PBEsol predicts that Si: the Si(001) surface with 1 Al and 3 N added, structure 3d43af has an energy referenced to the starting point of -3.63 eV.

PBEsol gives HfO2: monoclinic HfO2 with 1 Ti added, and 1 Hf and 1 O removed, structure 2f652e an energy referenced to the starting point of -0.22 eV.

PBEsol gives Ge: germanium with 2 N and 1 Si added, in charge state +2, structure 5957a9 an energy referenced to the starting point of -3.31 eV.

PBEsol gives SiC: 4H-SiC with 3 Cl and 1 Si added, in charge state +2, structure 1e558a an energy referenced to the starting point of -3.46 eV.

PBEsol predicts that MoS2: monolayer MoS2 with 1 C added and 2 S removed, structure 015127 has an energy referenced to the starting point of -1.07 eV.

r2SCAN gives AlN: AlN with 1 C and 3 O added, and 1 Al and 2 N removed, in charge state −1, structure 5c9ffa an energy referenced to the starting point of -7.51 eV.

PBEsol gives Al2O3: α-Al2O3 with 1 C and 2 H added, structure e973c4 an energy referenced to the starting point of -1.08 eV.

PBEsol gives GaN: GaN with 1 C, 1 Ga and 1 O added, and 2 N removed, in charge state +1, structure c97fc1 an energy referenced to the starting point of -0.50 eV.

PBEsol gives WS2: monolayer WS2 with 4 O added and 1 S removed, structure 36c43d an energy referenced to the starting point of -1.00 eV.

PBEsol gives TiN: the TiN(001) surface with 1 N and 4 O added, structure 96cb8f an energy referenced to the starting point of -7.18 eV.

PBEsol gives configuration 203104 of 2 Si and 2 H on Cu(111) an energy referenced to the starting point of -1.20 eV.

PBEsol gives SiO2: α-quartz with 2 O added, structure 046150 an energy referenced to the starting point of -2.28 eV.

PBEsol predicts that MgO: MgO with 2 B and 1 H added, and 2 Mg removed, in charge state +1, structure 1cae0a has an energy referenced to the starting point of -1.80 eV.

r2SCAN gives BN: monolayer hexagonal BN with 1 C, 1 N and 1 H added, structure 777c06 an energy referenced to the starting point of -1.07 eV.